DFT results

Formula & Symmetry & System & Method & Remark & Oxygen-17 hyperfine interaction tensor eigenvalue closest to zero [MHz] & Principal component of A(¹⁷O) with the second-largest magnitude [MHz] & ¹⁷O A-tensor eigenvalue of largest magnitude [MHz] & Core correction A1c to the ¹⁷O Fermi-contact hyperfine coupling [MHz] \\
\hline
monoclinic HfO2 & P21/c & interstitial Ti, charge +1, spin 1/2, about Ci symmetry, nucleus: O with 4 Hf at 2.14 to 2.24 Å, 4.81 Å from the atom with the most spin, mean of 2 alike & DFT-HSE06 & - & -0.85 & -0.89 & -1.66 & 0.12 \\
α-quartz SiO2 & - & carbon-carbon pair (C_O–C_O), charge +1, spin 1/2, about C1 symmetry, nucleus: O with 2 Si at 1.57 to 1.64 Å, 2.87 Å from the atom with the most spin & DFT-HSE06 & this charge is never the stable one & 3.74 & 3.96 & -16.6 & 5.34 \\